According to CCSD(T)//ωB97X-D3(BJ), the gas-phase ion-pair formation e⁻ + SiCl(OMe)3 → Si(OMe)3⁺ + Cl⁻ + e⁻ (remark: not checked against measurements) has a thermochemical threshold energy at 0 K of 7.68 eV.
According to ωB97M-V//ωB97X-D3(BJ), the gas-phase dissociative electron attachment e⁻ + NbF5(OMe2) → NbF4(OMe2)⁻ (as loosely held pieces) + F (remark: not checked against measurements) has a thermochemical threshold energy at 0 K of 4.35 eV.
According to B2GP-PLYP-D3(BJ)//ωB97X-D3(BJ), the gas-phase dissociative ionization e⁻ + Co(MeCp)(C4H6) → Co(C4H6)⁺ + MeCp + 2 e⁻ (ligand: butadiene) (remark: not checked against measurements) has a thermochemical threshold energy at 0 K of 11.23 eV.
At the CCSD(T)//ωB97X-D3(BJ) level, the gas-phase dissociative ionization e⁻ + AlMe(NMe2)2 → Al(NMe2)2⁺ + CH3 + 2 e⁻ (remark: not checked against measurements) shows a thermochemical threshold energy at 0 K of 9.87 eV.
According to r2SCAN-D4//ωB97X-D3(BJ), the gas-phase dissociative ionization e⁻ + Mo(C2Me2)(CO)5 → Mo(CO)5 + MeC≡CMe⁺ + 2 e⁻ (C2Me2: 2-butyne) (remark: not checked against measurements) has a thermochemical threshold energy at 0 K of 10.12 eV.
According to B2GP-PLYP-D3(BJ)//ωB97X-D3(BJ), the gas-phase dissociative electron attachment e⁻ + Co(vtms)(CO)(NO) → Co(vtms)(CO)⁻ + NO (vtms: vinyltrimethylsilane) (remark: not checked against measurements; a ground state's spin is unsure; spin-contaminated) has a thermochemical threshold energy at 0 K of 0.80 eV.
According to CCSD(T)//ωB97X-D3(BJ), the gas-phase dissociative electron attachment e⁻ + LaCl2(NEt2) → LaCl(NEt2)⁻ (rearranged) + Cl (remark: not checked against measurements) has a thermochemical threshold energy at 0 K of 4.25 eV.
According to ωB97M-V//ωB97X-D3(BJ), the gas-phase dissociative electron attachment e⁻ + Mg(SiMe3)Cl → Mg(SiMe3) + Cl⁻ (remark: not checked against measurements) has a thermochemical threshold energy at 0 K of 1.37 eV.